DFT results

Within B3LYP-D4/C-PCM, the fourth transition state in the aqueous oxidation of the Ga-As bond of Ga(OH)2(H2O)-AsH2 (a cluster model of GaAs) by HO2⁻ (3 further explicit waters, etchant at 1 mol/L, multistep oxidation; at this point: Ga-As breaks and 2 H transfers) is found to have a Ga–As distance to the leaving group of 2.577 Å and an imaginary-mode frequency ν$_i$ (magnitude) of 418 cm⁻¹.